{"formula": "Al3PAs2", "sg": "P63mc", "case": "Ge substituting for As (site 1 of 2), 1 in 16", "xc": "DFT (LDA)", "remark": "doubtful: it includes the strain energy of another functional's geometry", "ΔE_sub [eV]": 1.81}
{"formula": "FeB-type ZrGe", "case": "Sb_Ge center, sublattice concentration 1/16", "xc": "TM", "remark": "doubtful: it includes the strain energy of another functional's geometry", "ΔE_sub [eV]": 1.10}
{"formula": "Ge1 Sc2 Te4", "sg": "C2/m", "case": "Pb_Ge center, sublattice concentration 1/5", "xc": "mBEEF", "remark": "doubtful: it includes the strain energy of another functional's geometry", "ΔE_sub [eV]": -0.74}
{"formula": "Ga3 In4 P7", "sg": "R3m", "case": "Si_P center (site 7 of 7), sublattice concentration 1/21", "xc": "DFT (PBEsol)", "remark": "doubtful: it relaxed to a cell whose proportions differ from the given one's by over 8%", "ΔE_sub [eV]": 1.62}
{"formula": "As1 Ga6 P4 Sb1", "sg": "Pm", "case": "Te_As center, sublattice concentration 1/4", "xc": "DFT (r2SCAN)", "remark": "doubtful", "ΔE_sub [eV]": 1.32}
{"formula": "Nb1 Ti3 Zn8", "sg": "P3m1", "case": "Al_Zn center (site 1 of 4), sublattice concentration 1/24", "xc": "DFT (r2SCAN)", "ΔE_sub [eV]": -0.34}
{"formula": "CuAl2-type Cr2B", "case": "Mn_Cr center, sublattice concentration 1/16", "xc": "hybrid DFT (HSE06)", "ΔE_sub [eV]": 0.89}
{"formula": "L12 TiCo3", "sg": "Pm-3m", "case": "As_Co center, sublattice concentration 1/24", "xc": "DFT (r2SCAN)", "remark": "doubtful: the cells may differ in a second way, such as a distortion that only some of them made, so their differences needn't come from the stated change", "ΔE_sub [eV]": -0.39}